formula, symmetry, system, functional, remark, E_f [eV]
Ag5Cu6Al, Cm, "neutral Cu vacancy (site 5 of 6), 36-atom cell, from the pure elements", BEEF-vdW, doubtful: it includes the strain energy of another functional's geometry, 0.63
orthorhombic Sr₂GeTe₄, Ama2, "neutral vacancy on the Te sublattice (V_Te) (site 2 of 3), vs. pure elements, 28 atoms/cell", DFT (PBEsol), -, 1.41
tetragonal Sc₄Ru₃Co, I4/mmm, "neutral vacancy on the Sc sublattice (V_Sc), vs. pure elements, 32 atoms/cell", MACE-MPA-0 (machine-learned potential), -, 4.44
tetragonal Ta₃Ni₂, I4/mmm, "neutral vacancy on the Ta sublattice (V_Ta) (14-fold site), 25-atom supercell, Ta-rich conditions", MS1, doubtful: it includes the strain energy of another functional's geometry, 3.24
orthorhombic ordered Mg₀.₂₅Hg₀.₇₅Te, Pmn2₁, "neutral vacancy on the Te sublattice (V_Te) (site 3 of 3), vs. pure elements, 32 atoms/cell", HSE06 hybrid DFT, doubtful: it includes the strain energy of another functional's geometry, 1.74
rhombohedral Cs₅CuBi₂, R-3m, "neutral vacancy on the Bi sublattice (V_Bi), vs. pure elements, 32 atoms/cell", WC, doubtful: it includes the strain energy of another functional's geometry, 2.93
Y2MnS4, Cmc21, "neutral Y vacancy (7-fold site), 28-atom cell, from the pure elements", HSE06 hybrid DFT, not the ground state; doubtful: it includes the strain energy of another functional's geometry, 8.90
tetragonal Y₂Pt₃CuGe₄, P-4m2, "neutral vacancy on the Ge sublattice (V_Ge) (site 1 of 3), vs. pure elements, 30 atoms/cell", MACE-MPA-0 (machine-learned potential), -, 0.91
monoclinic Pb₄Sn₃S₅Se₂, Cm, "neutral S on the Pb site (S_Pb) (site 1 of 4), vs. pure elements, 42 atoms/cell", r²SCAN+SOC, doubtful: it includes the strain energy of another functional's geometry, 1.76
V2Ir3Pt3, P-6m2, "neutral Pt-on-V antisite (site 2 of 2), 24-atom cell, from the pure elements", r2SCAN meta-GGA, -, 2.64
La5Pd2Ga, Fmmm, "neutral Ga vacancy, 32-atom cell, from the pure elements", DFT (PBEsol), -, 2.17
tetragonal BaAu₂GaSi, P4/nmm, "neutral vacancy on the Ga sublattice (V_Ga), vs. pure elements, 30 atoms/cell", vdW-DF-cx, doubtful: it includes the strain energy of another functional's geometry, 1.38
Hg2Zn5S6Te, R3m, "neutral S vacancy (site 5 of 6), 42-atom cell, from the pure elements", r2SCAN meta-GGA, -, 4.12
rhombohedral ordered Hf₀.₅Zr₀.₅Ge, R-3m, "neutral vacancy on the Zr sublattice (V_Zr), vs. pure elements, 28 atoms/cell", r2SCAN meta-GGA, -, 4.75
triple perovskite barium cobalt tantalate, -, "neutral vacancy on the O sublattice (V_O) (next to 2 Ta), vs. pure elements, 30 atoms/cell", HSE06 hybrid DFT, doubtful: it includes the strain energy of another functional's geometry, 6.75
monoclinic ordered W₀.₇₅Mo₀.₂₅Se₀.₇₅Te₁.₂₅, Cm, "neutral vacancy on the Se sublattice (V_Se) (site 2 of 3), vs. pure elements, 24 atoms/cell", optB88-vdW, doubtful: it includes the strain energy of another functional's geometry, 3.02
MgRuAs, Pnma, "neutral Ru vacancy, 24-atom cell, from the pure elements", r²SCAN+SOC, doubtful: it includes the strain energy of another functional's geometry, 0.71
tetragonal La₂AgAu₃Sn₄, P-4m2, "neutral vacancy on the La sublattice (V_La), vs. pure elements, 30 atoms/cell", N12, doubtful: it includes the strain energy of another functional's geometry, 3.82
monoclinic Fe₂CoNi, Cm, "neutral vacancy on the Ni sublattice (V_Ni), vs. pure elements, 36 atoms/cell", PET-OMat-S (machine-learned potential), -, 1.85
VW7, P4/mmm, "neutral H interstitial, 32-atom cell, V-rich", DFT (PBEsol), -, 0.39
triclinic Mo₂ZnO₄, P-1, "neutral vacancy on the Mo sublattice (V_Mo) (site 2 of 2), vs. pure elements, 42 atoms/cell", PET-OMAD-S (machine-learned potential), -, 0.97
orthorhombic Ru₃CoNi₂Al₆, Amm2, "neutral Co on the Al site (Co_Al) (next to 6 Al, 4 Ni and 4 Ru), vs. pure elements, 24 atoms/cell", MS0, doubtful: it includes the strain energy of another functional's geometry, 1.74
tetragonal ScPt₂Ag, I4/mmm, "neutral vacancy on the Pt sublattice (V_Pt), vs. pure elements, 32 atoms/cell", HSE06 hybrid DFT, doubtful: it includes the strain energy of another functional's geometry, 2.32
Sr4SnO6, R-3c, "neutral Sr vacancy (6-fold site), 44-atom cell, from the pure elements", r2SCAN meta-GGA, -, 7.76
trigonal PbSi₂C₃, P3m1, "neutral vacancy on the Si sublattice (V_Si) (site 1 of 4), vs. pure elements, 36 atoms/cell", vdW-DF3-opt2, -, 2.28
tetragonal ordered Cd₀.₂₅Zn₀.₇₅Te, P-4m2, "neutral Zn on the Cd site (Zn_Cd), vs. pure elements, 32 atoms/cell", optB88-vdW, doubtful: it includes the strain energy of another functional's geometry, -0.24
cubic MnIrCoAl, F-43m, "neutral vacancy on the Ir sublattice (V_Ir), vs. pure elements, 32 atoms/cell", TM, doubtful: it includes the strain energy of another functional's geometry, 2.56
orthorhombic Zr₃NbC₄, Cmmm, "neutral vacancy on the C sublattice (V_C) (next to 1 Nb and 5 Zr), vs. pure elements, 32 atoms/cell", r²SCAN+SOC, -, 1.25
Ni5GeSi, P4/mmm, "neutral Ge vacancy, 28-atom cell, from the pure elements", r2SCAN meta-GGA, -, 3.79
rhombohedral CoCuAl₃, R3m, "neutral vacancy on the Co sublattice (V_Co), vs. pure elements, 35 atoms/cell", r2SCAN meta-GGA, doubtful, 1.15
monoclinic Sb₃AsTe₃, C2/m, "neutral vacancy on the Sb sublattice (V_Sb) (site 1 of 3), vs. pure elements, 42 atoms/cell", r²SCAN+D3(BJ), -, 1.51
tetragonal TiNi₁₂, I4/mmm, "neutral vacancy on the Ni sublattice (V_Ni) (10-fold site), 26-atom supercell, Ti-rich conditions", DFT (PBEsol), -, 1.11